DFT results

Calculations on Ta at the (11-21)[1-100] symmetric tilt grain boundary in hcp Ru (substituting for Ru 0.7 Å from the boundary plane, one solute atom per 0.84 nm²) with r2SCAN (remark: this method missed its lab check) yield a dopant or impurity segregation energy, bulk Ru substitutional site as zero (negative if trapped) of -0.31 eV.